First-principles data

We ran PBEsol on rescaled r²SCAN geometries on F at a vacancy trap site in Au (#225) (F next to 12 Au) (remark: not checked against measurements; it has a very soft mode at the vacancy, so its vibrations are rough) and found that its binding energy of interstitial F to the vacancy (positive if they attract, with zero-point energy from r2SCAN) is 1.78 eV.